Simulation summary

We ran r2SCAN with HSE06 band edges on TiAl2 on O-terminated diamond(110) (remark: this method failed its lab check) and found that its electron barrier is 3.34 eV and its hole barrier is 1.96 eV.